Computed values

amorphous HfO2 surface with 6.7 OH per square nanometre, recoil ejection of O from the surface, kick along the outward normal to the O atom, which has 3 O-Hf bonds to the surface and lies 3.17 Å below the highest atom, 1.19 nm² cell at 0 K by RPBE on r2SCAN geometries (remark: not checked against measurements; a learned potential made the glass) => energy required to fully detach neutral O without re-optimisation of any atomic positions 9.15 eV
H-terminated Si(111) (initially one H per surface Si) with 5.2 H atoms per nm² replaced by I, recoil ejection of I from the surface, kick along the outward normal to the I atom, which has 1 I-Si bond to the surface and is outermost, 1.15 nm² cell at 0 K by r2SCAN (remark: this method missed its lab check on differences between elements' cohesive energies) => energy required to fully detach neutral I without re-optimisation of any atomic positions 2.75 eV